{"compound": "YScInN3", "space_group": "P3m1", "system": "neutral Y-on-In antisite, 24-atom cell", "method": "PBEsol", "average outward displacement of the defect's nearest neighbors [Å]": 0.017, "maximum change in position of a host atom [Å]": 0.040}
{"compound": "Co3NiSi8", "space_group": "Cmmm", "system": "neutral Co vacancy (site 2 of 2), supercell size: 24 atoms", "method": "PBEsol", "average outward displacement of the defect's nearest neighbors [Å]": -0.034, "maximum change in position of a host atom [Å]": 0.054}
{"compound": "W3MoTe8", "space_group": "Pmm2", "system": "neutral W vacancy (site 1 of 3), supercell size: 24 atoms", "method": "rev-vdW-DF2", "average outward displacement of the defect's nearest neighbors [Å]": -0.075, "maximum change in position of a host atom [Å]": 0.109}
{"compound": "W2Mo3C5", "space_group": "P-6m2", "system": "neutral C vacancy (site 1 of 3), supercell size: 40 atoms", "method": "PBE", "average outward displacement of the defect's nearest neighbors [Å]": 0.015, "maximum change in position of a host atom [Å]": 0.028}